First-principles data

Q: What does r²SCAN give for Mn substituting for Cu (site 2 of 4) in Cu3In2GaSe6 (space group C2) (1 in 6) (remark: doubtful: the moment doesn't fit the electron count, so bands are partly filled on this k-mesh)?
A: The cell spin magnetic moment is 4.631 Bohr magnetons and the maximum site-projected spin moment is 4.293 Bohr magnetons.

Q: What does rev-vdW-DF2 give for Cl substituting for O in ScOF (space group P41212) (12.5% Cl)?
A: The cell spin magnetic moment is 1 Bohr magnetons and the maximum site-projected spin moment is 0.329 Bohr magnetons.

Task: estimate the r²SCAN result for the point defect Te_{Nb} in cubic pyrochlore Ca2Nb2O7 (1 in 8).
Answer: cell spin magnetic moment 1 Bohr magnetons and maximum site-projected spin moment 0.160 Bohr magnetons

Task: estimate the LDA result for Ge substituting for As in InAl2P2As (space group P63mc) (1 in 8) (remark: doubtful: the moment doesn't fit the electron count, so bands are partly filled on this k-mesh).
Answer: cell spin magnetic moment 0.552 Bohr magnetons and maximum site-projected spin moment 0.196 Bohr magnetons